First-principles data

a shorted capacitor of polar (Pca21) Hf0.5Zr0.5O2 (111) between Ru(0001) electrodes, 8 cation planes thick, ordered alloy, hcp Ru strained to fit the film, abrupt single-domain model, polarization counted from cubic fluorite
functional: HSE06 band edges on the r²SCAN+rVV10 line-up
remark: this method missed its lab check
n-type SBH (polarization away from the interface): 2.25 eV
electron barrier height for polarization directed toward the interface: 2.47 eV
hole Schottky barrier height with polarization pointing away from the interface: 3.50 eV
hole Schottky barrier height with polarization pointing toward the interface: 3.27 eV

Ru(0001) B step with a triangular microfacet, Mg at every third edge position and a single Ru adatom at it
functional: PBEsol
remark: the same calculation in r2SCAN+rVV10 missed its lab check on metal adatoms; functionals disagree on its spin; the added element's arrangement is assumed; one such structure, met by chance
E_ad from the free atom, after surface incorporation or rearrangement: -7.123 eV

tetragonal VAl₃ (I4/mmm), mode I cleavage on (001), D022 structure, cut between atomic planes 2.06 Å apart, with Al outermost on one side and V and Al on the other
functional: r²SCAN+rVV10 on r²SCAN geometries
remark: not checked against measurements; r2SCAN probably overstates the clean faces' magnetism
relaxed work of separation W_sep in the 1×1 surface cell (both surfaces combined): 4.70 J/m^2
sum of the unrelaxed surface energies of the two cleavage faces (γ_1 + γ_2): 4.77 J/m^2
peak cohesive stress in unrelaxed cleavage, approximated by the stress at r2SCAN's peak-stress opening: 29.3 GPa

corundum (Al₂O₃), substitutional Y impurity at the Al site, defect charge of 0
functional: r2SCAN
remark: such values missed their lab check, which had only other elements
aluminum 2p initial-state core-level shift (CLS) in binding energy with respect to the pristine crystal, for the one atom with the lower value among 2 inequivalent types 2.9 Å from the center of the defect: -0.10 eV
Al 2p BE(defective) − BE(pristine), initial state only, 3-atom mean for the higher-valued of 2 kinds of site at 2.9 Å from the defect centre: 0.00 eV

interfacial In in the Cu(111)/Ti-TiN(111) coincidence interface (Ti-terminated TiN), area per solute 0.66 nm², supercell with 4:3 surface cells, rotation angle 30°, in-plane strains in TiN of -2.4% and -2.4%
functional: RPBE
remark: the same calculation in r2SCAN missed its lab check; an idealized interface, with no sites tried inside the TiN; the conductor would break within itself first
Rice-Wang change in work of separation per solute atom, solute on the Cu fracture surface (negative if embrittling): -0.79 eV

fluorinated silicate glass (SiOF) containing 7 at.% F (Si₃₆F₈O₆₈ cell), reaction Si-F + HBr → Si-Br + HF of one molecule with one Si-F bond, at one Si–F bond of length 1.58 Å chosen for an energetically low product, with nearest neighbours 1 F and 3 O for the attacked atom and 1 Si for the leaving atom
functional: r²SCAN+rVV10
remark: not checked against measurements; the glass is a bond-switching model
initial-state energy (molecule next to the bond) referenced to the free gas and the bare glass: -0.41 eV

a 2-atom Rh cluster on Si(111), with one CH3 on each top Si atom, lowest form found, unreacted with the surface
functional: rev-vdW-DF2
remark: the same calculation in r2SCAN+rVV10 missed its lab check; may include a change of the surface itself; an atom lies within the surface; includes the cost of raising sunken adatoms to the surface; rests on an intact structure that is metastable against reacting with the surface
E_b/n relative to isolated adatoms (positive = attractive): -2.42 eV
energy required to detach a single atom from the cluster onto the bare surface as an isolated adatom: -4.83 eV

amorphous In-Ga mixed oxide with a molar In-to-Ga ratio of 2:1, O atom (bonded to 3 In and 1 Ga; 3.07 Å from the defect) at an O vacancy (charge 0; the missing O was bonded to 1 In and 2 Ga; nearest metals Ga at 2.0 Å, In at 2.1 Å, Ga at 2.3 Å, In at 2.4 Å and In at 3.2 Å)
functional: HSE06 on r²SCAN geometries
remark: such values missed their lab check; a learned potential made the glass
¹⁷O NMR quadrupolar coupling parameter C_Q: 2.37 MHz

monoclinic HfZrO₄ (P2₁), interstitial Mg atom, alloy with an ordered atomic arrangement
functional: r2SCAN
nearest-neighbour distance d_NN of Mg (neighbour: O), charge +1: 1.90 Å
nearest-neighbour distance d_NN of Mg (neighbour: O), charge 0: 1.88 Å

monoclinic HfO₂, substitutional In impurity at the Hf site, charge +1, spin 1, about C1 symmetry, nucleus: O with 3 Hf at 2.04 to 2.16 Å, 2.65 Å from the atom with the most spin
functional: r²SCAN on HSE06 geometries
remark: a lower, rearranged state exists; in a test radical the isotropic part was over 25% off the all-electron value
isotropic part of the ¹⁷O hyperfine tensor: -9.55 MHz
¹⁷O dipolar hyperfine coupling T (A∥ = a_iso + 2T): -9.49 MHz

clean W(110), Mo(C6H6)2 adsorbed on a full inhibitor layer of (dimethylamino)trimethylsilane (bound by SiMe3(NMe2) → SiC5H14N* + ½ H2; 2.0 per nm²), 1.48 nm² supercell
functional: transition-state theory on rev-vdW-DF2//r²SCAN+rVV10
remark: not checked against measurements; a structure isn't fully relaxed; it binds more strongly between the inhibitors; rates may be too high at low temperature; the adsorbed precursor has a lower state, perhaps behind a barrier; with estimated vibrations
decadic logarithm of the molecular desorption rate constant in s⁻¹ at 150 °C: 12.4

amorphous Ga-Zn mixed oxide with a molar Ga-to-Zn ratio of 2:1, Ga atom (with a share of the trapped electrons; neighbours O at 1.94, 1.94 and 2.23 Å; H at 1.76 Å; nearest metal Ga at 2.50 Å; 1.74 Å from the defect) at an O vacancy holding one H (charge -1; as H on metal; the missing O was bonded to 2 Ga and 2 Zn; nearest metals Ga at 1.1 Å, Ga at 1.7 Å, Zn at 2.5 Å, Ga at 3.2 Å and Zn at 3.4 Å)
functional: r²SCAN ΔSCF
remark: not checked against measurements; a learned potential made the glass; metals trap two of the electrons, and in HSE06 such forms are almost never as stable as charge +1; includes a lasting rearrangement of the glass; without the cell's charged background, about 0.2 eV higher per unit of positive charge
Ga 2p chemical shift in binding energy, referenced to the average of all Ga sites in the defect-free film: -0.44 eV